Calculated properties

[GGA-PBEsol] CaZnOSe (P63mc): directionally averaged hole effective mass (harmonic mean) = 0.359 m_0, VRH shear modulus G = 31.55 GPa, E_Hill = 81.92 GPa, elastic constant C11 = 123.0 GPa, elastic constant C12 = 54.11 GPa